DFT results

Compound & Method & Remark & Result \\
\hline
single Pt atom adsorbed on monolayer 1T-SnS2 & transition-state theory on r2SCAN+rVV10 & this method missed its lab check on barriers & rate per path of hopping in the easiest direction (25 °C) 5.7e-19 s⁻¹; rate per path of hopping in the easiest direction (100 °C) 9.8e-13 s⁻¹; rate per path of hopping in the easiest direction (250 °C) 1.2e-05 s⁻¹; rate per path of hopping in the easiest direction (400 °C) 0.11 s⁻¹ \\
a single In adatom on Rh(111) & transition-state theory on PBEsol & the same calculation in r2SCAN+rVV10 missed its lab check on barriers & rate per path of hopping in the easiest direction (25 °C) 5.4e+10 s⁻¹ \\
individual Mn atom on the (110) surface of Ir & transition-state theory on r2SCAN+rVV10 with PBEsol's prefactor & this method missed its lab check on barriers; the program warned about an electronic state; the slab's magnetism may be an artefact & rate per path of hopping in the easiest direction (25 °C) 120000 s⁻¹; rate per path of hopping in the easiest direction (100 °C) 3.7e+06 s⁻¹; rate per path of hopping in the easiest direction (250 °C) 1.8e+08 s⁻¹; rate per path of hopping in the easiest direction (400 °C) 1.5e+09 s⁻¹ \\
a single Mn adatom on Ru(0001) under 1.5% of biaxial compression & transition-state theory on RPBE with r2SCAN+rVV10's prefactor & not checked against measurements; only a scale, as the barrier is under 3 kT & rate per path of hopping in the easiest direction (400 °C) 1.9e+11 s⁻¹ \\
individual Nb atom on the (111) surface of Ni & transition-state theory on RPBE & the same calculation in r2SCAN+rVV10 missed its lab check on barriers & rate per path of hopping in the easiest direction (25 °C) 4.3e+10 s⁻¹; rate per path of hopping in the easiest direction (100 °C) 1e+11 s⁻¹ \\
Co/NiAl(110) (single adatom, bare surface) & transition-state theory on RPBE with r2SCAN+rVV10's prefactor & the same calculation in r2SCAN+rVV10 missed its lab check on barriers & rate per path of hopping in the easiest direction (25 °C) 150000 s⁻¹; rate per path of hopping in the easiest direction (100 °C) 4.6e+06 s⁻¹; rate per path of hopping in the easiest direction (250 °C) 2.2e+08 s⁻¹; rate per path of hopping in the easiest direction (400 °C) 1.9e+09 s⁻¹ \\
single W adatom on Ti-substituted Al(111) (Ti in 1/4 of the top layer) & transition-state theory on r2SCAN+rVV10 & not checked against measurements; the added element's arrangement is assumed & rate per path of hopping in the easiest direction (25 °C) 0.018 s⁻¹; rate per path of hopping in the easiest direction (100 °C) 14 s⁻¹; rate per path of hopping in the easiest direction (250 °C) 28000 s⁻¹; rate per path of hopping in the easiest direction (400 °C) 1.9e+06 s⁻¹ \\
Ge/TiC(100) (single adatom, bare surface) & transition-state theory on r2SCAN+rVV10 & this method missed its lab check on barriers & rate per path of hopping in the easiest direction (25 °C) 6.9e+09 s⁻¹; rate per path of hopping in the easiest direction (100 °C) 2e+10 s⁻¹; rate per path of hopping in the easiest direction (250 °C) 6.6e+10 s⁻¹ \\
a single V adatom on bare β-Mo2N(001) & transition-state theory on r2SCAN+rVV10 with rev-vdW-DF2's prefactor & this method missed its lab check on barriers; the slab's magnetism may be an artefact & rate per path of hopping in the easiest direction (25 °C) 13000 s⁻¹; rate per path of hopping in the easiest direction (100 °C) 660000 s⁻¹; rate per path of hopping in the easiest direction (250 °C) 5.7e+07 s⁻¹; rate per path of hopping in the easiest direction (400 °C) 6.9e+08 s⁻¹ \\
single Na adatom on one-layer WSe2 & transition-state theory on PBEsol with r2SCAN+rVV10's prefactor & the same calculation in r2SCAN+rVV10 missed its lab check on barriers; only a scale, as the barrier is under 3 kT & rate per path of hopping in the easiest direction (25 °C) 2.9e+11 s⁻¹; rate per path of hopping in the easiest direction (100 °C) 4.4e+11 s⁻¹; rate per path of hopping in the easiest direction (250 °C) 7.4e+11 s⁻¹; rate per path of hopping in the easiest direction (400 °C) 9.8e+11 s⁻¹ \\
individual O atom on the (0001) surface of Mg & transition-state theory on r2SCAN+rVV10 & this method missed its lab check on barriers & rate per path of hopping in the easiest direction (25 °C) 0.012 s⁻¹; rate per path of hopping in the easiest direction (100 °C) 12 s⁻¹; rate per path of hopping in the easiest direction (250 °C) 36000 s⁻¹; rate per path of hopping in the easiest direction (400 °C) 3e+06 s⁻¹ \\
single Ga atom adsorbed on graphene & transition-state theory on rev-vdW-DF2 with r2SCAN+rVV10's prefactor & the same calculation in r2SCAN+rVV10 missed its lab check on barriers & rate per path of hopping in the easiest direction (25 °C) 4.7e+10 s⁻¹ \\
individual P atom on the (0001) surface of Hf & transition-state theory on RPBE with PBEsol's prefactor & the same calculation in r2SCAN+rVV10 missed its lab check on barriers; the program warned about an electronic state; the slab's magnetism may be an artefact & rate per path of hopping in the easiest direction (25 °C) 3.9e+09 s⁻¹; rate per path of hopping in the easiest direction (100 °C) 1.6e+10 s⁻¹; rate per path of hopping in the easiest direction (250 °C) 8.1e+10 s⁻¹; rate per path of hopping in the easiest direction (400 °C) 2e+11 s⁻¹ \\
single H adatom on clean NiSi(010) (Pnma setting with b as the shortest axis) & transition-state theory on r2SCAN+rVV10 & this method missed its lab check on barriers; probably depends on the cell's size; the thin slab distorts; the surface is metastable, as it has a lower form & rate per path of hopping in the easiest direction (25 °C) 35 s⁻¹; rate per path of hopping in the easiest direction (100 °C) 7300 s⁻¹; rate per path of hopping in the easiest direction (250 °C) 3.3e+06 s⁻¹; rate per path of hopping in the easiest direction (400 °C) 9.9e+07 s⁻¹ \\
Pd/TaC(100) (single adatom, bare surface) & transition-state theory on rev-vdW-DF2 with r2SCAN+rVV10's prefactor & the same calculation in r2SCAN+rVV10 missed its lab check on barriers & rate per path of hopping in the easiest direction (25 °C) 420000 s⁻¹; rate per path of hopping in the easiest direction (100 °C) 6.7e+06 s⁻¹; rate per path of hopping in the easiest direction (250 °C) 1.6e+08 s⁻¹; rate per path of hopping in the easiest direction (400 °C) 9.3e+08 s⁻¹ \\
Mn/RuAl(110) (single adatom, bare surface) & transition-state theory on rev-vdW-DF2 & the same calculation in r2SCAN+rVV10 missed its lab check on barriers & rate per path of hopping in the easiest direction (25 °C) 8.0 s⁻¹; rate per path of hopping in the easiest direction (100 °C) 1900 s⁻¹; rate per path of hopping in the easiest direction (250 °C) 980000 s⁻¹; rate per path of hopping in the easiest direction (400 °C) 3.1e+07 s⁻¹ \\
lone Au adatom on 1.5% biaxially compressed Ti(0001) & transition-state theory on PBEsol & not checked against measurements; the program warned about an electronic state; only a scale, as the barrier is under 3 kT & rate per path of hopping in the easiest direction (250 °C) 1.7e+11 s⁻¹; rate per path of hopping in the easiest direction (400 °C) 2.9e+11 s⁻¹ \\
single Sn atom adsorbed on monolayer 1T-PtS2 & transition-state theory on HSE06//r2SCAN+rVV10 with r2SCAN+rVV10's prefactor & the same calculation in r2SCAN+rVV10 missed its lab check on barriers; the program warned about an electronic state; may depend on the cell and k-mesh; assumes that the spin changes freely along the path & rate per path of hopping in the easiest direction (25 °C) 7.5e+08 s⁻¹; rate per path of hopping in the easiest direction (100 °C) 4e+09 s⁻¹; rate per path of hopping in the easiest direction (250 °C) 2.7e+10 s⁻¹; rate per path of hopping in the easiest direction (400 °C) 7.7e+10 s⁻¹ \\
a single Mg adatom on Pd(100) & transition-state theory on RPBE with PBEsol's prefactor & the same calculation in r2SCAN+rVV10 missed its lab check on barriers; the slab's magnetism may be an artefact & rate per path of hopping in the easiest direction (25 °C) 220 s⁻¹; rate per path of hopping in the easiest direction (100 °C) 27000 s⁻¹; rate per path of hopping in the easiest direction (250 °C) 6.4e+06 s⁻¹; rate per path of hopping in the easiest direction (400 °C) 1.3e+08 s⁻¹ \\
a single Y adatom on bare TiN(100) & transition-state theory on RPBE with r2SCAN+rVV10's prefactor & the same calculation in r2SCAN+rVV10 missed its lab check on barriers; the program warned about an electronic state; only a scale, as the barrier is under 3 kT & rate per path of hopping in the easiest direction (250 °C) 1.1e+11 s⁻¹; rate per path of hopping in the easiest direction (400 °C) 1.9e+11 s⁻¹ \\
single Pd adatom on bare CoSi2(111), ending in a Si-Co-Si trilayer & transition-state theory on RPBE with r2SCAN+rVV10's prefactor & the same calculation in r2SCAN+rVV10 missed its lab check on barriers & rate per path of hopping in the easiest direction (25 °C) 0.0040 s⁻¹; rate per path of hopping in the easiest direction (100 °C) 4.4 s⁻¹; rate per path of hopping in the easiest direction (250 °C) 13000 s⁻¹; rate per path of hopping in the easiest direction (400 °C) 1.1e+06 s⁻¹ \\